DFT results

According to r2SCAN, Ga4Al2AsSb5 (C2) has a ΔE<sub>f</sub> of -0.27 eV/atom.

At the LDA level, Sc<sub>2</sub>ZnCoGa<sub>4</sub> (Amm2, no. 38) (remark: doubtful: it includes the strain energy of another functional's geometry) shows a ΔE<sub>f</sub> of -0.57 eV/atom.